Calculated properties

Compound  Symmetry  Case  Method  Work function [eV]
HfZn (211)  #221  -  PBEsol  3.9
Ac<sub>2</sub>Pd<sub>6</sub>Si (021)  #59  -  LDA  4.0
SmNb4S8  P63/mmc  (0001) surface  r2SCAN  2.7
orthorhombic Nb2AuN  Cmcm  (010) face  r2SCAN  4.7
Co<sub>3</sub>Al<sub>4</sub> (0001)  #166  -  r2SCAN  4.6
TiNi2Si2  I4/mmm  (105) surface  r2SCAN  4.3
BaMgGe (001)  #129  -  r2SCAN  1.6
BaPdGa<sub>6</sub> (102)  #123  -  r²SCAN+rVV10  4.0
Sc<sub>4</sub>SiS<sub>2</sub> (011)  #63  -  r2SCAN  2.7
monoclinic NiFeTh3N5  C2/m  (100) face  r²SCAN+rVV10  2.4
Ta5CN4  R-3m  (01-12) surface  r2SCAN  5.0
Sm6Os5Be7  P63/mcm  (21-30) surface  r2SCAN  2.9
TaPd2  Immm  (013) surface  r2SCAN  4.7
La<sub>3</sub>BeN<sub>3</sub> (210)  #123  -  r2SCAN  2.2
Zr<sub>3</sub>W<sub>2</sub>Si<sub>3</sub>C (10-10)  #193  -  r2SCAN  4.8
MnCo4Al5  P4/mmm  (110) surface  r2SCAN  4.9